Computed values

| formula | case | functional | remark | ¹⁷O A_iso [MHz] | ¹⁷O anisotropic HFCC A_aniso (A∥ = A_iso + 2A_aniso) [MHz] |
|---|---|---|---|---|---|
| alpha-quartz SiO2 | native O interstitial neighboring a native O interstitial, charge +1, spin 1/2, about C2 symmetry, nucleus: O with 2 Si at 1.62 to 1.63 Å, 2.57 Å from the atom with the most spin, mean of 2 alike | r2SCAN on HSE06 geometries | in a test radical the isotropic part was over 25% off the all-electron value | -8.89 | -2.88 |
| m-HfO2 | substitutional C on the O site, charge +1, spin 1/2, on the O site with 3 Hf at a mean 2.08 Å, about C1 symmetry, nucleus: O with 4 Hf at 2.12 to 2.24 Å, 2.68 Å from the atom with the most spin | r2SCAN on HSE06 geometries | in a test radical the isotropic part was over 25% off the all-electron value | -6.67 | -2.22 |